## Rb3SiTe3 (C2/m)
DFT (r2SCAN) results
cell volume per atom: 41.6 Å³/atom